DFT results

* Ti2WC2 (R3m): PET-OMat-S (machine-learned potential) E_form -0.65 eV atom⁻¹
* HfSnS2Te2 (P2/m), atomically thin sheet, 1 layer: SOGGA (remark: doubtful: it includes the strain energy of another functional's geometry) E_form -0.61 eV atom⁻¹
* PtPdS4 (C2/m): rev-vdW-DF2 E_form -0.37 eV atom⁻¹
* In8Al2As8BiSb (Pm): PBEsol E_form -0.16 eV atom⁻¹
* NaAg2Cl3 (I4/mmm): MS1 (remark: doubtful: it includes the strain energy of another functional's geometry) E_form -0.91 eV atom⁻¹
* Cs2ScAgF6 (Fm-3m): HSE06 E_form -3.11 eV atom⁻¹
* LuScV2O8 (I-4): HSE06 E_form -3.05 eV atom⁻¹
* KAgReBr6 (P312): PBEsol E_form -0.73 eV atom⁻¹
* carbon dioxide (C2): SevenNet-0 (machine-learned potential) E_form -0.89 eV atom⁻¹
* LaNiSb (P6_3/mmc): WC (remark: doubtful: it includes the strain energy of another functional's geometry) E_form -0.80 eV atom⁻¹
* Rb2CdFCl3 (Immm): r²SCAN+D3(BJ)-ATM E_form -2.17 eV atom⁻¹
* Zn5HgSe4Te2 (P31m): PBEsol E_form -0.49 eV atom⁻¹
* Os7Ru2As6 (R3): PBEsol E_form 0.36 eV atom⁻¹
* Ru2Co3Ni5Ag6 (P1): HSE06 (remark: doubtful: it includes the strain energy of another functional's geometry) E_form 0.24 eV atom⁻¹
* Ag2Ga2TeSe3 (Fmm2): r2SCAN E_form -0.45 eV atom⁻¹
* TiMo4S8Se2 (Cm), atomically thin sheet, 1 layer: rVV10 E_form -0.85 eV atom⁻¹
* Sc2Hf2BiAs (Imma): r2SCAN E_form -0.68 eV atom⁻¹
* Sc8Si4TeSe3 (R-3m): vdW-DF3-opt1 (remark: doubtful: it includes the strain energy of another functional's geometry) E_form -1.16 eV atom⁻¹
* Al3In2P2Sb3 (Imm2): PBEsol E_form -0.19 eV atom⁻¹
* Cd2ZnHg3S3Se3 (Cm): r2SCAN E_form -0.49 eV atom⁻¹
* Pd4As (P-421c): r2SCAN E_form -0.31 eV atom⁻¹
* In3Al2P2N2As (Pm): PBEsol E_form -0.21 eV atom⁻¹
* Fe7Co5Pd2 (P4/mmm): LDA (remark: doubtful: it includes the strain energy of another functional's geometry) E_form 0.06 eV atom⁻¹
* CsScGeBr6 (P312): PBEsol E_form -1.53 eV atom⁻¹
* RhAuCu2 (P4/mmm): r2SCAN E_form 0.04 eV atom⁻¹
* La2CrNiO6 (R-3): r2SCAN E_form -2.86 eV atom⁻¹
* Fe2Co5RuGa8 (I4/mmm): r2SCAN E_form -0.15 eV atom⁻¹
* Zn3Ga5 (R-3m): r²SCAN+D3(BJ) (remark: doubtful: it includes the strain energy of another functional's geometry) E_form 0.09 eV atom⁻¹
* Ni5Si (Pmmn): r2SCAN E_form -0.25 eV atom⁻¹
* TaPt2S2Se4 (Cm), atomically thin sheet, 1 layer: rVV10 E_form -0.39 eV atom⁻¹
* CuAl2AsSe2 (I-4m2): r2SCAN E_form -0.70 eV atom⁻¹
* ZrTi3N4 (I4/mmm): r2SCAN E_form -1.89 eV atom⁻¹